Calculated properties

DFT-PBE run on NaMnO2 (No. 12), using the NaNiO2 cell parameters finished: bulk modulus = 141 GPa
MACE-MPA-0 (machine-learned potential) run on HfZr3Se8 (Pm) finished: energy of formation = -1.3 eV/atom